Computed values

In5 Mg6 Sr3 (Immm, no. 71)
functional: DFT-r2SCAN
electron-phonon resistivity at 300 K: 50.0 μΩ cm

V2MoSiO6 (P1)
functional: r2SCAN+U and HSE06
high-frequency relative permittivity: 5.81
ionic dielectric constant: 6.03
refractive index: 2.41
birefringence Δn: 0.197
sub-bandgap reflectance: 0.171
αe: 14.7 Å³ per formula unit